Task: estimate the DFT-PBEsol result for Zn3Cd3S5Se in Pmm2 (pressurized to 8 GPa).
Answer: calculated band gap 0.00 eV

Task: estimate the PET-OMat-S (machine-learned potential) result for ordered In0.5Al0.5P0.5As0.5 in Pmm2 (-1.5% (001) biaxial strain).
Answer: energy relative to the unstrained cell 3.404 meV/atom and mean in-plane stress, positive in tension -1.477 GPa

Q: What does DFT-PBEsol give for BAlAsSb in R3m?
A: The mean electron mass is 0.32 m_e.

Task: estimate the DFT-r2SCAN result for tetragonal ZrOS (-1% uniaxial deformation along [110]).
Answer: calculated smallest direct gap 1.157 eV

Task: estimate the DFT (LDA) result for CaF2 in Fm-3m.
Answer: lowest optical phonon at the zone centre (negative if imaginary) 277.6 cm⁻¹ and mean electronic relative permittivity 2.370
In experiments on it, the electronic permittivity is 2.05.

Task: estimate the DFT-r2SCAN result for In4N3As in Pmm2.
Answer: density of states within about 0.2 eV of the Fermi level 0.083 states/eV per atom

Q: What does RPBE give for NiCdAg3Se4 in P-43m (moments aligned ferromagnetically)?
A: The net moment is 0.17 μB/atom.

Task: estimate the PBE+D3(BJ) result for GaIn2SeS3 in P3m1 (pressurized to 6 GPa).
Answer: lattice constant a 3.791 Å, lattice constant c 12.36 Å, density 5.124 g/cm³, mean distance to the nearest neighbour 2.430 Å, shortest distance from In to its first shell of neighbours 2.483 Å and longest distance from In to its first shell of neighbours 2.720 Å

Q: What does DFT-PBE give for rhombohedral FeBiO3 (-3% (10-10) biaxial strain) (remark: not the ground state; doubtful)?
A: The shortest distance from Bi to its first shell of neighbours is 2.361 Å.

Task: estimate the PBE+U result for FeLi2As2O7 in P-1.
Answer: energy of formation -1.94 eV/atom

Task: estimate the PW91 result for ordered Mg0.2Zn0.8S in R3m.
Answer: hole mass (harmonic mean over directions) 0.477 m_e

Task: estimate the DFT-PBEsol result for CoZnTe2 in P-4m2.
Answer: volume 25.5 Å³/atom

Task: estimate the DFT-PBEsol result for ordered Ba0.5Sr0.5ZrO3 in Amm2.
Answer: mean electron mass 0.58 m_e

Task: estimate the rSCAN result for AlTiBi2O6 in P4/mmm.
Answer: density of states within about 0.2 eV of the Fermi level 0.297 states/eV per atom

Task: estimate the PET-MAD-S 1.6 (machine-learned potential) result for cubic AlLaO3 (-2% (001) biaxial strain).
Answer: lowest optical phonon at the zone centre (negative if imaginary) 159.4 cm⁻¹

Task: estimate the DFT-PBEsol result for Al2ScN3 in Immm.
Answer: static permittivity 34.9